{"compound": "zinc-blende gallium monoarsenide", "system": "Sb_Ga defect, lowest-energy configuration for each charge state", "method": "HSE06", "formation energy relative to the unstrained crystal at -1.5% hydrostatic volume strain, defect charge 0 [meV]": 144, "formation energy relative to the unstrained crystal at +1.5% hydrostatic volume strain, defect charge 0 [meV]": -140, "strain-induced shift in formation energy under -2% in-plane biaxial strain on (001), charge state q = 0 [meV]": 198, "strain-induced shift in formation energy under +2% in-plane biaxial strain on (001), charge state q = 0 [meV]": -235, "change in defect formation energy at -1% strain under uniaxial stress along [110], charge state 0 [meV]": 40, "change in defect formation energy at +1% strain under uniaxial stress along [110], charge state 0 [meV]": -71}
{"compound": "gaseous InClI", "system": "name: chloroiodoindium", "method": "binary-encounter-Bethe (BEB) theory on Hartree-Fock orbitals with an ωB97M-V threshold", "remark": "this method missed its lab check", "peak electron-impact TICS [Å²]": 12.2}
{"compound": "amorphous In-Zn oxide (In:Zn = 2:1)", "system": "In atom (with a share of the trapped electrons; neighbours O at 2.09, 2.23, 2.28 and 2.32 Å; nearest metal Zn at 3.12 Å; 2.8 Å from the defect) at interstitial H (charge -1; as a hydroxyl; nearest metals In at 2.4 Å, In at 2.6 Å, Zn at 2.7 Å, Zn at 2.7 Å and In at 2.8 Å)", "method": "r2SCAN", "remark": "such values missed their lab check, which had only other elements; a learned potential made the glass; it may ionize in a larger cell; metals trap two of the electrons, and in HSE06 such forms are almost never as stable as charge +1", "¹¹⁵In C_Q [MHz]": -168, "EFG tensor asymmetry": 0.81}
{"compound": "O vacancy near the amorphous La2O3/amorphous SiO2 interface", "system": "4-coordinated site (all La) in amorphous La2O3, 1.8 Å away from interface 1", "method": "r2SCAN", "remark": "one site in one model; a metastable level in HSE06; the glass itself may hold the carrier; a lower electronic state wasn't relaxed; a nearby site is lower; a lower state of another sort isn't counted; the same calculation in HSE06 missed its lab check", "+1/0 trap level above the valence band edge of amorphous La2O3 [eV]": 3.47}